Simulation summary

| crystal | space group | theory | electron effective mass [m_e] |
|---|---|---|---|
| BiAsTa2O8 | P-1 | rVV10 | 1.37 |